Computed values

DFT (LDA) run on cesium lithium silver fluoride (Cs2LiAg3F6) in C2 finished: calculated direct gap E_g,dir = 1.082 eV
DFT (LDA) run on intermetallic RbAu in P-6m2, lattice parameters set to CsAu values finished: calculated direct gap E_g,dir = 2.149 eV
evGW0@r2SCAN run on Cd2Zn2Se3Te in Pm finished: calculated direct gap E_g,dir = 1.406 eV
hybrid DFT (HSE06) run on SnSiO4 in Cmmm, +2% uniaxial strain along [001], other dimensions held finished: calculated direct gap E_g,dir = 3.829 eV
CAM-B3LYP run on Al2PSb in R3m, biaxial ε_∥ = -4.5%, (10-10) plane finished: calculated direct gap E_g,dir = 3.284 eV
SOGGA11-X run on As2SSe2 in C2/m finished: calculated direct gap E_g,dir = 2.796 eV
DFT (LDA) run on Sr2TaNbF14 in Pm, -0.75% biaxial strain in the (001) plane finished: calculated direct gap E_g,dir = 4.868 eV
DFT (LDA) run on Mg2SiTe4 in I-42m finished: calculated direct gap E_g,dir = 1.791 eV